crystal  symmetry  functional  result
Cu2HfTe2Se  No. 12  r2SCAN  b-axis hole mass mh,b 0.11 m_e; mh* (8° from c) 0.59 m_e; valence-band hole effective mass at an angle of 8° to the reciprocal axis a* 2.1 m_e
CsGeAsCl6  P312  r²SCAN+rVV10  mh* (ab plane) 25 m_e; m*h,∥c 30 m_e